Within SOGGA11, Ca3CePd4 (space group P4/mmm) is found to have a net magnetic moment μ of 0.0 μB per atom.

rhombohedral KMnF6 (space group R-3m, #166) was studied in HSE, where its net magnetic moment μ equals 0.2 μB per atom.

Within vdW-DF-C09, a two-dimensional (2D) nanosheet of rhombohedral CrSb3S8 (space group R-3m, #166) (2 layers) is found to have a net magnetic moment μ of 0.1 μB per atom.

The (100) surface of UNCl (space group P4/nmm) (15.3 Å film) was studied in r²SCAN, where its net magnetic moment μ equals 0.7 μB per atom.

Within GGA-PBEsol, the (10-10) surface of CsVMo2O8 (space group P-3m1) (4.9 Å film) is found to have a net magnetic moment μ of 0.2 μB per atom.

Within r²SCAN, the (001) surface of orthorhombic Cr3Co (space group Cmcm, #63) (8.0 Å film) (remark: doubtful) is found to have a net magnetic moment μ of 0.9 μB per atom.

Within PBEsol+SOC, monoclinic VH4O2ICl (space group Cm, #8) (remark: not the ground state) is found to have a net magnetic moment μ of 0.3 μB per atom.

The (010) surface of orthorhombic Ca2VO4 (space group Pbam, #55) (9.2 Å film) was studied in TASK, where its net magnetic moment μ equals 0.1 μB per atom.

Within GGA-PBEsol, the (110) surface of tetragonal FePt2Zn (space group P4/mmm, #123) (9.8 Å film) is found to have a net magnetic moment μ of 0.9 μB per atom.

monoclinic Mn2AlCoC4 (space group C2, #5) was studied in HSE, where its net magnetic moment μ equals 0.8 μB per atom.

The (100) surface of tetragonal ErTiGe (space group P4/nmm, #129) (4.0 Å film) was studied in DFT-LDA, where its net magnetic moment μ equals 1.1 μB per atom.

A (010) film of Ca2MnO4 (about 14 Å thick (on the ordered crystal's own axes), with Pb for the outermost Ca) was studied in HSEsol, where its net magnetic moment μ equals 0.4 μB per atom.

Within r2SCAN+rVV10, the (100) surface of tetragonal Cs2MnF2Cl4 (space group I4/mmm, #139) (3.4 Å film) is found to have a net magnetic moment μ of 0.3 μB per atom.

cubic Ba2RuAlO6 (space group Fm-3m, #225) was studied in r²SCAN (remark: not the ground state), where its net magnetic moment μ equals 0.3 μB per atom.

A sheet of NbCrS5 (space group P21/m) (2 layers) was studied in GGA-PBEsol, where its net magnetic moment μ equals 0.4 μB per atom.

Within GGA-PBEsol, Ti2PtAl3 (space group P63/mmc) is found to have a net magnetic moment μ of 0.1 μB per atom.

The (11-20) surface of trigonal KRuTeO6 (space group P312, #149) (10.4 Å film) was studied in HSE (remark: not the ground state), where its net magnetic moment μ equals 0.2 μB per atom.

orthorhombic BaEr2NiO5 (space group Immm, #71) was studied in HSE, where its net magnetic moment μ equals 0.9 μB per atom.

Within HISS, the (11-20) surface of trigonal Co5Pd3 (space group P3m1, #156) (6.5 Å film) (remark: doubtful: the run may have ended in a false, metastable or unconverged electronic or spin state) is found to have a net magnetic moment μ of 1.4 μB per atom.

The (110) surface of cubic VCrMnGe (space group F-43m, #216) (8.1 Å film) was studied in r²SCAN (remark: doubtful), where its net magnetic moment μ equals 0.9 μB per atom.

The (10-10) surface of V2FePt6 (space group P-62m) (19.1 Å film) was studied in r2SCAN+rVV10 (remark: not the ground state), where its net magnetic moment μ equals 0.5 μB per atom.

Within r²SCAN, MnCr2B4 (space group Immm) is found to have a net magnetic moment μ of 0.4 μB per atom.

The (101) surface of MgCo5Ga4 (space group P4/mmm) (11.2 Å film) was studied in GAM, where its net magnetic moment μ equals 0.2 μB per atom.

Within GGA-PBEsol, a film with its surfaces parallel to the (001) planes of FeCo6Ni2 (about 10 Å thick (on the ordered crystal's own axes), with Pt for the outermost Co) is found to have a net magnetic moment μ of 1.2 μB per atom.

tetragonal HfNbMn2 (space group P4/mmm, #123) was studied in PBEsol+SOC, where its net magnetic moment μ equals 0.1 μB per atom.

The (110) surface of Co2PtPd (space group P4/mmm) (7.5 Å film) was studied in HSE (remark: doubtful: the cells may be in different spin or electronic states, so their differences needn't come from the stated change), where its net magnetic moment μ equals 1.3 μB per atom.

Within r2SCAN+SOC, a film with its surfaces parallel to the (110) planes of YbIr (about 12 Å thick, with Co for the outermost Ir) (remark: 4f moments left out) is found to have a net magnetic moment μ of 0.4 μB per atom.

Within HSE, trirutile NiTa2O6 is found to have a net magnetic moment μ of 0.2 μB per atom.

Within r²SCAN, a film with its surfaces parallel to the (100) planes of ZrVSb (about 8 Å thick (on the ordered crystal's own axes), with As for the outermost Sb) (remark: doubtful: the cells may be in different spin or electronic states, so their differences needn't come from the stated change) is found to have a net magnetic moment μ of 0.5 μB per atom.

A film with its surfaces parallel to the (110) planes of PdNi4 (about 9 Å thick ({100} on the underlying cubic axes), with Pt for the outermost Pd) was studied in GGA-PBEsol, where its net magnetic moment μ equals 0.6 μB per atom.

The (010) surface of monoclinic Fe4ZnGa (space group C2/m, #12) (4.0 Å film) was studied in r²SCAN, where its net magnetic moment μ equals 1.8 μB per atom.

The (010) surface of Cs4RhO4 (space group C2/m) (6.6 Å film) was studied in HISS, where its net magnetic moment μ equals 0.3 μB per atom.